Q: What does LAK on r2SCAN geometries give for an In atom (bonded to 6 O; 3.91 Å from the defect) at interstitial H (charge -1; as H on metal; nearest metals In at 1.8 Å, Zn at 2.1 Å, In at 2.8 Å, Ga at 3.1 Å and Zn at 3.3 Å) in a-InGaZnO4 (cooling rate 270 K/ps) (remark: such values missed their lab check, which had only other elements; a learned potential made the glass; usually not the lowest form at this charge; includes a lasting rearrangement of the glass)?
A: The QCC C_Q for In-115 is -236 MHz.